DFT results

Ni2PtSn4 (space group R-3m, no. 166), neutral point defect Sn_i, 28-site supercell, all Δμ = 0 relative to the elemental phases; PBEsol; defect formation energy 2.2 eV